Calculated properties

r²SCAN+rVV10 predicts that the reaction Al-O + H2 → Al-H + H-O of one molecule with one Al-O bond in a-Zr$_2$Al$_2$O$_7$ (at one 1.73 Å bond picked as typical, with the attacked Al bonded to 4 O, and the leaving O to 2 Al and 1 Zr at angles of 117° and 130° to the bond, before the molecule comes) (remark: a learned potential made the glass) has a Bader charge on the attacked Al atom of 2.48 e and a partial charge (Bader) on the leaving O of -1.54 e.